Simulation summary

Formula & Space group & System & Functional & avg. transverse strain ε$_T$ [%] \\
\hline
Au-Sn compound Au$_5$Sn & R32 & ε_[1$\bar{1}$00] = -1.5%, uniaxial & GGA-PBE & 0.642 \\
Ba2Fe2OS2F2 & I4/mmm & -3.6% uniaxial strain along [001] & GGA-PBEsol & 0.881 \\
MgFeO$_3$ (magnesium iron oxide) & R$\bar{3}$ & ε_[0001] = -2%, uniaxial & GGA-PBEsol & 0.507 \\
Co-Pd compound Co$_5$Pd & P$\bar{3}$m1 & ε_[1$\bar{1}$00] = -2.4%, uniaxial & GGA-PBEsol & 0.752 \\
NbMoN2 & P-3m1 & -3% uniaxial strain along [0001] & GGA-PBEsol & 0.813 \\
SrCaPt3O8 & R3m & -2.4% uniaxial strain along [11-20] & GGA-PBE & 0.840 \\
VPt$_3$Se$_8$ (vanadium platinum selenide) & P$\bar{3}$m1 & ε_[1$\bar{1}$00] = +1%, uniaxial & PBE+D3(BJ) & -0.361 \\
MgZnO$_2$ (magnesium zinc oxide) & R$\bar{3}$m & ε_[0001] = -3%, uniaxial & GGA-PBEsol & 0.762 \\